crystal	space group	system	functional	remark	result	experimental value
C3 N3 Ta5 V1	Imm2, orthorhombic	-	PET-OMat-S (machine-learned potential)	without LO-TO splitting	highest phonon wavenumber at q = 0 (without LO–TO splitting) 757 cm⁻¹	-
Fe3 Mn1	C2/m, monoclinic	+4.5% uniaxial strain along [001], other dimensions held	PBE	-	magnetic moment per atom 0.00 Bohr magnetons per atom	-
Hg4 Se3 Te1	P3m1, trigonal	-	r2SCAN+D3(BJ)-ATM	-	formation energy from the elements -0.21 eV atom⁻¹	-
ZrSi2O6	C222	at 12 GPa	PBE	doubtful	hole conductivity effective mass (directional harmonic mean) 1.643 m_e	-
Ir2ZnC2	I4/mmm	-	PBE	-	formation energy from the elements 0.65 eV atom⁻¹	-
chalcopyrite magnesium silicon phosphide	-	+1.5% biaxial strain in the (001) plane	PBE	without LO-TO splitting	highest phonon wavenumber at q = 0 (without LO–TO splitting) 463 cm⁻¹	-
calcium peroxide	I4/mmm, tetragonal	-	PBEsol	-	lowest Γ-point phonon frequency excluding acoustic modes (imaginary reported as negative) -100.3 cm⁻¹; mean electronic dielectric constant ε∞ 3.496; long-wavelength index of refraction (isotropic average) 1.870	refractive index = 1.895 (tetragonal, at 589 nm)
Al1 B1 Sb2	R3m, rhombohedral	-	PBE+D3(BJ)	-	density of states within about 0.2 eV of the Fermi energy 0.058 states/eV per atom	-
Ta2Nb2C3Si	R3m	+0.75% uniaxial strain along [0001]	MACE-MPA-0 (machine-learned potential)	-	V/N 12.8 Å3/atom	-
Co2 Pt1 Si6	Immm, orthorhombic	-	PW91	-	V/N 14.2 Å3/atom	-
Cd2 S1 Se1	R3m, rhombohedral	-	SevenNet-0 (machine-learned potential)	-	Hill shear modulus 14.13 GPa; Hill-averaged Young's modulus 38.54 GPa; c11 69.83 GPa; c12 37.12 GPa; c13 34.33 GPa; c33 73.77 GPa	-
zinc germanate	I-42d, tetragonal	-	PBEsol	-	computed smallest direct gap 1.906 eV	Zn2GeO4 (willemite, R-3): band gap = 4.6 eV
SC16 gallium arsenide	Pa-3, cubic	-	PBEsol	doubtful	ρ_calc 5.775 g/cm³	GaAs (F-43m): density = 5.31 g/cm³ (crystalline)
Au2C3I	R-3m	-	PBEsol	-	density of states within about 0.4 eV of the Fermi energy 0.269 states/eV per atom	-
Al1 As5 Ga4	Imm2, orthorhombic	+0.75% uniaxial strain along [010]	PBE0@PBE	-	computed band gap 2.03 eV	Al0.2Ga0.8As (alloy, F-43m): band gap = 1.7 eV (film, host layers of quantum well solar cell)
CrNbO4	Pmn21	-	AM05	-	largest single-site spin moment (m_max) 2.617 Bohr magnetons	-